Calculated properties

monoclinic In<sub>2</sub>V<sub>2</sub>O<sub>7</sub> (C2/m), (1 1 0) surface, d<sub>slab</sub> = 5.1 Å
functional: r2SCAN
net magnetic moment μ: 0.10 μB per atom